According to one-shot HSE06 on r²SCAN+rVV10 orbitals and geometries, an isolated slab with 3 metal-atom layers built from bulk ferroelectric Pca21 Hf0.5Zr0.5O2 in the (001) orientation (polarization along c, alternating Hf and Zr planes, 1×2 supercell, 1 O²⁻ moved from the negative to the positive surface per 53 Å² cell) (remark: not checked against measurements) has a relative energy of the parent bulk polymorph, referenced to bulk monoclinic P21/c of 66.7 meV per cation.